Hg3TeSe2 in Pm, No. 6 by Stillinger-Weber (force field) => B_0 48 GPa
Hf3Co2Zn3 in P31m by r²SCAN => DOS within ~0.4 eV of E_F 0.643 states/eV per atom
W2TiMoTe8 in P-6m2, No. 187, neutral Ti-on-W antisite (Ti_W), supercell size: 36 atoms, reference: pure elements by BEEF-vdW (remark: doubtful: it includes the strain energy of another functional's geometry) => defect formation energy -1.14 eV
BaPdGe2 in R-3m, No. 166, (11-20) facet, slab thickness = 12.8 Å by HSE12s (remark: doubtful: it includes the strain energy of another functional's geometry) => surface energy per unit area 0.68 J/m2
ordered Na0.8Li0.2I in R-3m, No. 166, neutral I-site vacancy (V_I) (site 1 of 3), 30-atom supercell by DD-r2SCANH => calculated largest gap near E_F 3.226 eV, calculated gap between the highest occupied and lowest unoccupied levels 1.392 eV, total spin magnetic moment of the cell 1 μ_B, largest local magnetic moment (spin contribution) 0.024 μ_B
SnSSe in R3m, No. 160, neutral H interstitial defect (H_i), 24-atom supercell by LDA => calculated gap between the highest occupied and lowest unoccupied levels 0.000 eV
In2GaP2As in P-3m1, No. 164 by PBEsol+D3(BJ) => DOS within ~0.4 eV of E_F 0.470 states/eV per atom
PtPd in P-6m2, No. 187, (11-20) facet, slab thickness = 6.8 Å by HSE => calculated band gap 0.00 eV
Mg3Sn5O8 in P4mm, Tl substituting for Sn (site 1 of 4), 1 in 10 by r2SCAN+rVV10 => a-axis length 5.456 Å, unit-cell edge length c 8.743 Å, mean distance between the dopant and its 4 nearest neighbours 2.643 Å, atomic volume change ΔΩ/Ω_0 -1.808 %
Hf2SiAsTe2, neutral Hf-on-Te antisite (Hf_Te) in a sheet, supercell size: 54 atoms, reference: pure elements by GGA-PBEsol => defect formation energy 4.68 eV
BaCuCrTe3 in P21/m, No. 11, neutral Ba-site vacancy (V_Ba), supercell size: 24 atoms, reference: pure elements by r²SCAN => defect formation energy 4.25 eV
Mg2GeSiN4 in Pmn21, No. 31, (110) facet, slab thickness = 8.4 Å by PBEsol+D3(BJ) => EA 2.48 eV